Task: estimate the r²SCAN result for the F-N pair (F_O–N_O) in anatase (TiO2) (Cs geometry, charge q = 0).
Answer: mean separation of the defect's nitrogen atom from 3 neighbouring titanium atoms 1.903 Å, mean separation of the defect's fluorine atom from 2 neighbouring titanium atoms 2.058 Å and net μ_spin 0 Bohr magnetons